Pt2Sn3 [P63/mmc] was studied in r²SCAN, where its heat of formation equals -0.5 eV/atom.
Y<sub>2</sub>GaAlAs<sub>4</sub> [Cm, monoclinic] was studied in LDA (remark: doubtful: it includes the strain energy of another functional's geometry), where its heat of formation equals -0.5 eV/atom.
CuGaCr<sub>2</sub>Se<sub>6</sub> [R3, rhombohedral] was studied in SevenNet-0 (machine-learned potential) (remark: doubtful: it relaxed to a cell whose proportions differ from the given one's by over 8%), where its heat of formation equals -0.4 eV/atom.
TaOSe [Cmmm, orthorhombic] was studied in GGA-PBEsol (remark: doubtful: it includes the strain energy of another functional's geometry), where its heat of formation equals -1.5 eV/atom.